Computed values

crystal  system  method  remark  result
amorphous Ga-Zn oxide (Ga:Zn = 1:5)  Zn atom (bonded to 4 O; 2.77 Å from the defect) at interstitial H (charge -1; as H on metal; nearest metals Zn at 1.7 Å, Zn at 1.7 Å, Zn at 2.2 Å, Zn at 2.8 Å and Zn at 3.4 Å)  r²SCAN  such values missed their lab check; a learned potential made the glass; usually not the lowest form at this charge  ⁶⁷Zn quadrupolar coupling constant C_Q 13.8 MHz; asymmetry ηQ of the quadrupole coupling tensor 0.39
amorphous phase of In-Ga-Zn-O with 2:1:3 cation stoichiometry  Zn atom (neighbours O at 1.95, 2.01 and 2.02 Å; H at 1.68 Å; nearest metal Zn at 2.67 Å; 1.68 Å from the defect) at interstitial H (charge -1; as H on metal; nearest metals Zn at 1.7 Å, Zn at 1.9 Å, Zn at 2.5 Å, Zn at 2.8 Å and Zn at 3.1 Å)  HSE06 on r²SCAN geometries  such values missed their lab check; a learned potential made the glass; usually not the lowest form at this charge; includes a lasting rearrangement of the glass  ⁶⁷Zn quadrupolar coupling constant C_Q 17.8 MHz; asymmetry ηQ of the quadrupole coupling tensor 0.53
amorphous indium zinc oxide with an atomic In:Zn ratio of 1:5  Zn atom (bonded to 4 O; to 5 O without the defect; 2.26 Å from the defect) at an O vacancy (charge +2; the missing O was bonded to 4 Zn; nearest metals Zn at 1.9 Å, Zn at 1.9 Å, Zn at 2.1 Å, Zn at 2.3 Å and Zn at 3.4 Å)  LAK on r²SCAN geometries  such values missed their lab check; a learned potential made the glass; includes a lasting rearrangement of the glass  ⁶⁷Zn quadrupolar coupling constant C_Q 37.5 MHz
amorphous indium zinc oxide with an atomic In:Zn ratio of 1:2  Zn atom (bonded to 5 O; to 6 O without the defect; 2.30 Å from the defect) at an O vacancy holding one H (charge -1; as H on metal; the missing O was bonded to 4 Zn; nearest metals Zn at 1.7 Å, Zn at 1.8 Å, Zn at 2.3 Å, Zn at 3.2 Å and Zn at 3.4 Å)  LAK on r²SCAN geometries  such values missed their lab check; a learned potential made the glass; it may ionize in a larger cell; metals trap two of the electrons, and in HSE06 such forms are almost never as stable as charge +1; includes a lasting rearrangement of the glass  ⁶⁷Zn quadrupolar coupling constant C_Q -22.0 MHz